Calculations on AgCo₂F₈Mg (Amm2) with r2SCAN+U yield a principal EFG component Vzz at the Ag site of 20.7 ×10²¹ V/m², an asymmetry parameter η of the Ag EFG tensor of 0.26, a principal EFG component Vzz at the Mg site of 0.141 ×10²¹ V/m², an asymmetry parameter η of the Mg EFG tensor of 0.83, a Mg quadrupolar coupling constant CQ (absolute value) of 0.679 MHz and a highest Mg NQR frequency of 0.185 MHz. Calculations on uklonskovite (NaMg(SO₄)F·2H₂O) with r²SCAN yield a principal EFG component Vzz at the Na site of -0.90 ×10²¹ V/m², an asymmetry parameter η of the Na EFG tensor of 0.35, a Na quadrupolar coupling constant CQ (absolute value) of 2.26 MHz, a highest Na NQR frequency of 1.15 MHz, a principal EFG component Vzz at the Mg site of -0.98 ×10²¹ V/m² and an asymmetry parameter η of the Mg EFG tensor of 0.70. Calculations on MnOSe (Pnma) with r2SCAN+rVV10 yield a principal EFG component Vzz at the Mn site of -1.31 ×10²¹ V/m², an asymmetry parameter η of the Mn EFG tensor of 0.86, a Mn quadrupolar coupling constant CQ (absolute value) of 10.5 MHz, a highest Mn NQR frequency of 2.83 MHz, a principal EFG component Vzz at the O site of -3.23 ×10²¹ V/m² and an asymmetry parameter η of the O EFG tensor of 0.16. Calculations on AgI₃Rb₂ (Pnma) with r2SCAN+rVV10 yield a principal EFG component Vzz at the Ag site of -1.39 ×10²¹ V/m² and an asymmetry parameter η of the Ag EFG tensor of 0.32. Calculations on Ca₃H₂Sn (Cmcm) with r²SCAN yield a principal EFG component Vzz at the Sn site of -6.12 ×10²¹ V/m², an asymmetry parameter η of the Sn EFG tensor of 0.13, a principal EFG component Vzz at the H site of -0.039 ×10²¹ V/m², an asymmetry parameter η of the H EFG tensor of 0.00, a H quadrupolar coupling constant CQ (absolute value) of 0.0027 MHz and a highest H NQR frequency of 0.002 MHz. Calculations on ordered Cs₁.₅Rb₀.₅MnI₄ (P3̄m1) with r2SCAN+U+rVV10 yield a principal EFG component Vzz at the Rb site of -2.07 ×10²¹ V/m², an asymmetry parameter η of the Rb EFG tensor of 0.00, a Rb quadrupolar coupling constant CQ (absolute value) of 6.67 MHz, a highest Rb NQR frequency of 3.33 MHz, a principal EFG component Vzz at the Mn site of -2.84 ×10²¹ V/m² and an asymmetry parameter η of the Mn EFG tensor of 0.00. With r2SCAN+rVV10, we obtain for Pb2Cl3F (C2/m) a principal EFG component Vzz at the F site of 0.42 ×10²¹ V/m² and an asymmetry parameter η of the F EFG tensor of 0.79. With r²SCAN, we obtain for Y2ThSi4 (Immm) a principal EFG component Vzz at the Y site of 0.23 ×10²¹ V/m², an asymmetry parameter η of the Y EFG tensor of 0.60, a principal EFG component Vzz at the Th site of 9.72 ×10²¹ V/m², an asymmetry parameter η of the Th EFG tensor of 0.95, a Th quadrupolar coupling constant CQ (absolute value) of 731 MHz and a highest Th NQR frequency of 195 MHz. Calculations on N₃S₃Sc₂Zr₄ (C2/c) with r²SCAN yield a principal EFG component Vzz at the Sc site of 0.39 ×10²¹ V/m², an asymmetry parameter η of the Sc EFG tensor of 0.41, a Sc quadrupolar coupling constant CQ (absolute value) of 2.07 MHz and a highest Sc NQR frequency of 0.435 MHz. Calculations on Cd2Zn2TeSe3 (C2) with r2SCAN+rVV10 yield a principal EFG component Vzz at the Cd site of 2.07 ×10²¹ V/m², an asymmetry parameter η of the Cd EFG tensor of 0.25, a principal EFG component Vzz at the Zn site of 0.70 ×10²¹ V/m², an asymmetry parameter η of the Zn EFG tensor of 0.77, a Zn quadrupolar coupling constant CQ (absolute value) of 2.07 MHz and a highest Zn NQR frequency of 0.568 MHz. With r2SCAN+rVV10, we obtain for Br₄Cs₂Hg₂Sn (I4/mmm) a principal EFG component Vzz at the Br site of 14.5 ×10²¹ V/m², an asymmetry parameter η of the Br EFG tensor of 0.11, a Br quadrupolar coupling constant CQ (absolute value) of 109 MHz and a highest Br NQR frequency of 54.4 MHz. With r2SCAN+rVV10, we obtain for C₂₆H₂₆N₂O₃S (P1) a principal EFG component Vzz at the S site of 0.46 ×10²¹ V/m², an asymmetry parameter η of the S EFG tensor of 0.96, a S quadrupolar coupling constant CQ (absolute value) of 0.766 MHz and a highest S NQR frequency of 0.438 MHz.